Computed values

* Gd3NbO7 (Pc): r2SCAN shifted to the HSE06 gap refractive index extrapolated to infinite wavelength 2.06, electronic dielectric constant 4.26, optical constant n at 589 nm 2.11, long-wavelength Δn 0.087, optical birefringence at 589 nm 0.095, Abbe number 34
* KAmSiS4 (P21): r2SCAN+rVV10 shifted to the HSE06 gap refractive index extrapolated to infinite wavelength 2.17, electronic dielectric constant 4.69, optical constant n at 589 nm 2.43, long-wavelength Δn 0.158, optical birefringence at 589 nm 0.391, photon energy at which the direct absorption coefficient reaches 1 μm⁻¹ 2.14 eV
* S4TaTl3 (I-43m): r2SCAN+rVV10 shifted to the HSE06 gap refractive index extrapolated to infinite wavelength 2.60, electronic dielectric constant 6.75, optical constant n at 589 nm 2.81, Abbe number 9.6, photon energy at which the direct absorption coefficient reaches 1 μm⁻¹ 3.43 eV, calculated optical absorption onset relative to Eg 0.20 eV
* HoPtF7 (P21/c): r2SCAN shifted to the HSE06 gap refractive index extrapolated to infinite wavelength 1.63, electronic dielectric constant 2.65, optical constant n at 589 nm 1.65, long-wavelength Δn 0.012, optical birefringence at 589 nm 0.012, Abbe number 48
* CsDyS2 (R-3m): r2SCAN+rVV10 shifted to the HSE06 gap refractive index extrapolated to infinite wavelength 2.17, electronic dielectric constant 4.73, optical constant n at 589 nm 2.27, long-wavelength Δn 0.055, optical birefringence at 589 nm 0.068, Abbe number 16
* SrZnOSe (Cmc21): r2SCAN shifted to the HSE06 gap refractive index extrapolated to infinite wavelength 2.12, electronic dielectric constant 4.51, optical constant n at 589 nm 2.21, long-wavelength Δn 0.142, optical birefringence at 589 nm 0.178, Abbe number 17
* F7Mn2 (P-1): r2SCAN+U+rVV10 shifted to the HSE06 gap refractive index extrapolated to infinite wavelength 1.63, electronic dielectric constant 2.66, optical constant n at 589 nm 1.66, long-wavelength Δn 0.163, optical birefringence at 589 nm 0.177, Abbe number 28
* CoO4PbRb2 (I-4): r2SCAN+U shifted to the HSE06 gap refractive index extrapolated to infinite wavelength 2.12, electronic dielectric constant 4.51, optical constant n at 589 nm 2.43, long-wavelength Δn 0.037, optical birefringence at 589 nm 0.423, photon energy at which the direct absorption coefficient reaches 1 μm⁻¹ 1.41 eV
* C26H34O8 (P1): r2SCAN+rVV10 shifted to the HSE06 gap refractive index extrapolated to infinite wavelength 1.62, electronic dielectric constant 2.63, optical constant n at 589 nm 1.64, long-wavelength Δn 0.082, optical birefringence at 589 nm 0.087, Abbe number 56
* NiSc2TiO6 (R3): r2SCAN+U shifted to the HSE06 gap refractive index extrapolated to infinite wavelength 2.13, electronic dielectric constant 4.54, optical constant n at 589 nm 2.19, long-wavelength Δn 0.053, optical birefringence at 589 nm 0.056, Abbe number 27
* Cu2Pt(NH3)2(CN)6 (P-3m1): r2SCAN+rVV10 shifted to the HSE06 gap refractive index extrapolated to infinite wavelength 1.83, electronic dielectric constant 3.35, optical constant n at 589 nm 1.89, long-wavelength Δn 0.134, optical birefringence at 589 nm 0.158, Abbe number 18
* Br8Ge3Mn (R-3m): r2SCAN+U+rVV10 shifted to the HSE06 gap refractive index extrapolated to infinite wavelength 2.31, electronic dielectric constant 5.35, optical constant n at 589 nm 2.45, long-wavelength Δn 0.100, optical birefringence at 589 nm 0.122, Abbe number 13
* Ho7PtI12 (R-3): r2SCAN+rVV10 shifted to the HSE06 gap refractive index extrapolated to infinite wavelength 3.02, electronic dielectric constant 9.13, optical constant n at 589 nm 2.73, long-wavelength Δn 0.454, optical birefringence at 589 nm 0.942, photon energy at which the direct absorption coefficient reaches 1 μm⁻¹ 0.59 eV
* pyrochlore O7Sn2Tm2: r2SCAN shifted to the HSE06 gap (remark: 4f levels left out) refractive index extrapolated to infinite wavelength 1.93, electronic dielectric constant 3.73, optical constant n at 589 nm 1.96, Abbe number 44, photon energy at which the direct absorption coefficient reaches 1 μm⁻¹ 5.14 eV, calculated optical absorption onset relative to Eg 0.63 eV
* Cs3H8Rb5 (R-3m): r2SCAN+rVV10 shifted to the HSE06 gap refractive index extrapolated to infinite wavelength 1.65, electronic dielectric constant 2.73, optical constant n at 589 nm 1.71, long-wavelength Δn 0.001, optical birefringence at 589 nm 0.001, Abbe number 16
* O2Ta (I41/a): r2SCAN shifted to the HSE06 gap refractive index extrapolated to infinite wavelength 3.00, electronic dielectric constant 8.99, optical constant n at 589 nm 3.19, long-wavelength Δn 0.224, optical birefringence at 589 nm 0.355, photon energy at which the direct absorption coefficient reaches 1 μm⁻¹ 1.44 eV
* NaLiZn2Br6 (C2/c): r2SCAN+rVV10 shifted to the HSE06 gap refractive index extrapolated to infinite wavelength 1.83, electronic dielectric constant 3.33, optical constant n at 589 nm 1.86, long-wavelength Δn 0.007, optical birefringence at 589 nm 0.007, Abbe number 31
* cubic perovskite CaCl3Cs (Pm-3m): r2SCAN+rVV10 shifted to the HSE06 gap refractive index extrapolated to infinite wavelength 1.66, electronic dielectric constant 2.76, optical constant n at 589 nm 1.68, Abbe number 47, photon energy at which the direct absorption coefficient reaches 1 μm⁻¹ 7.08 eV, calculated optical absorption onset relative to Eg 0.23 eV; vs measured: refractive index 1.603 (at 589 nm)
* C12H14O3 (P-1): r2SCAN+rVV10 shifted to the HSE06 gap refractive index extrapolated to infinite wavelength 1.63, electronic dielectric constant 2.66, optical constant n at 589 nm 1.65, long-wavelength Δn 0.062, optical birefringence at 589 nm 0.070, Abbe number 49
* AgRbTe3Zr (P21/m): r2SCAN+rVV10 shifted to the HSE06 gap refractive index extrapolated to infinite wavelength 3.06, electronic dielectric constant 9.36, optical constant n at 589 nm 3.58, long-wavelength Δn 0.574, optical birefringence at 589 nm 1.135, photon energy at which the direct absorption coefficient reaches 1 μm⁻¹ 0.92 eV
* BFN2Sr2 (Pnma): r2SCAN shifted to the HSE06 gap refractive index extrapolated to infinite wavelength 1.85, electronic dielectric constant 3.42, optical constant n at 589 nm 1.89, long-wavelength Δn 0.160, optical birefringence at 589 nm 0.184, Abbe number 27
* BaBr4Sr (R-3m): r2SCAN+rVV10 shifted to the HSE06 gap refractive index extrapolated to infinite wavelength 1.79, electronic dielectric constant 3.20, optical constant n at 589 nm 1.82, long-wavelength Δn 0.001, optical birefringence at 589 nm 0.001, Abbe number 36
* AuO2PoRb5 (P4/mmm): r2SCAN+rVV10 shifted to the HSE06 gap refractive index extrapolated to infinite wavelength 1.86, electronic dielectric constant 3.48, optical constant n at 589 nm 1.95, long-wavelength Δn 0.115, optical birefringence at 589 nm 0.157, photon energy at which the direct absorption coefficient reaches 1 μm⁻¹ 2.81 eV
* Br4In3Tl (Cmmm): r2SCAN+rVV10 shifted to the HSE06 gap refractive index extrapolated to infinite wavelength 2.41, electronic dielectric constant 5.80, optical constant n at 589 nm 2.71, long-wavelength Δn 0.001, optical birefringence at 589 nm 0.001, photon energy at which the direct absorption coefficient reaches 1 μm⁻¹ 1.69 eV